Calculated properties

Task: estimate the DFT (PBEsol) result for ordered ZnScAl0.5Ga0.5O4 in Pm (remark: doubtful).
Answer: hole mass (harmonic mean over directions) 1.485 m_e

Q: What does DFT (PBEsol) give for Hf2WC3 in I4/mmm?
A: The elastic constant C33 is 655.2 GPa, the elastic constant C44 is 181.8 GPa, the Poisson's ratio (Hill average) is 0.221, the longitudinal speed of sound in a polycrystal is 6.321 km/s, the transverse speed of sound in a polycrystal is 3.785 km/s and the elastic Debye temperature is 553.5 K.

Task: estimate the DFT (PBEsol) result for Ga2AlSbAs2 in P3m1 (ε_[11-20] = -1%, uniaxial).
Answer: energy relative to the unstrained cell 0.614 meV/atom and uniaxial stress, positive in tension -0.827 GPa

Task: estimate the PET-OMat-S (machine-learned potential) result for ZrFeAuIn in P4mm.
Answer: shear modulus (Hill average) 32.68 GPa, Young's modulus (Hill average) 88.18 GPa, elastic constant C11 132.3 GPa, elastic constant C12 85.47 GPa, elastic constant C13 76.23 GPa and elastic constant C33 136.0 GPa